compound & symmetry & functional & remark & ΔH$_{mix}$ relative to GeSi$_{5}$ (P2/m) and SnSi$_{5}$ (P2/m) [meV atom⁻¹] \\
\hline
monoclinic SnGeSi$_{10}$ & Pm, No. 6 & PBEsol0 & doubtful: it includes the strain energy of another functional's geometry & -0.246 \\